Compound  Space group  Functional  Result
Cu₂Fe₃NbO₂₄P₆  P1  r2SCAN+U  gap slope with pressure 13.9 meV/GPa; calculated gap slope with log volume -1.65 eV; log moment slope with log volume 0.01; hydrostatic bulk modulus 119 GPa
O₄RhTa  Cmmm  r²SCAN  shear modulus 86.3 GPa; Young's modulus 232 GPa; Poisson ratio 0.35; density 8.63 g/cm³; hydrostatic bulk modulus 249 GPa; universal anisotropy index 7.3
AlSbTi  I4/mmm  r²SCAN  interband ε2 (3 eV) 17; interband ε2 (5 eV) 17
C₈H₁₂F₆N₄O₆S₂Zn  P1̄  r2SCAN+rVV10  energy above hull 325 meV/atom; cohesive energy 4.29 eV/atom; density 2.01 g/cm³
K3MoO3(PO4)  C2/m  HSE  calculated band gap 4.90 eV
Remeika phase Co₄Ge₁₃Y₃  -  r²SCAN  states at the Fermi level per eV per atom of its element (Y 4d) 0.28; states at the Fermi level per eV per atom of its element (Co 3d) 0.36; states at the Fermi level per eV per atom of its element (Ge 4s) 0.036; states at the Fermi level per eV per atom of its element (Ge 4p) 0.21
Bi₂KNaO₁₂Ti₄  Amm2  r²SCAN  formation energy -2.65 eV/atom
AgF₃Ni  R3̄c  r2SCAN+U  gap slope with pressure 8.5 meV/GPa; calculated gap slope with log volume -0.87 eV; calculated least direct gap slope with log volume -0.80 eV; log moment slope with log volume 0.05; hydrostatic bulk modulus 101 GPa
Ba₃SeTe₂  P3̄m1  GW (G₀W₀@r2SCAN)  calculated band gap 3.06 eV
C11H7Cl3N2O  P-1  r2SCAN+rVV10  hole mass (along a) 1.8 m_e
Na₄Nd₃S₈Tm  R3̄m  r²SCAN  formation energy -2.09 eV/atom
Sc8CTe4Se3  R-3m  r²SCAN  unscreened plasma energy of free electrons 1.99 eV; least unscreened plasma energy over polarisations 1.45 eV; lowest plasmon 17.39 eV; sunlight absorbed by an opaque piece 59 %; daylight through a 10 nm film 56 %; width of hyperbolic range 0.00 eV
InMgZn  F4̄3m  r²SCAN  calculated band gap 0.00 eV
GaNi₂Si₃  C222₁  r²SCAN  electrons per atom (filled shells, Ni 3d) 8.9; band centre from the Fermi level (filled shells, Ni 3d) -3.24 eV; electrons per atom (filled shells, Ga 4s) 1.1; band centre from the Fermi level (filled shells, Ga 4s) -7.71 eV; electrons per atom (filled shells, Ga 4p) 2.3; band centre from the Fermi level (filled shells, Ga 4p) -5.09 eV
CaIr2ZnSi  P4/nmm  r²SCAN  resistivity times mean free path along worst axis 27.2 ×10⁻¹⁶ Ω m²
Ga₁₆Mg₁₃  I4̄3m  r²SCAN  absorption of a small sphere in water (400 to 700 nm) 5.2 μm²/μm³; absorption of a small sphere in water (700 to 1350 nm) 1.6 μm²/μm³